Simulation summary

orthorhombic Cu-Co-Pt-Ni compound CuCoPtNi (Pmmm), (100) plane strained biaxially by -1.5% by PBE => density of states at the Fermi level 1.265 states/eV per atom, mean Fermi velocity 2.753 10⁵ m/s, spin polarisation near the Fermi level -59.79 %, largest spin moment on one atom 1.685 μB
hexagonal ReSTe (P-6m2) by PBE+rVV10L => density of states at the Fermi level 0.797 states/eV per atom, spin polarisation near the Fermi level 12.73 %, largest spin moment on one atom 0.345 μB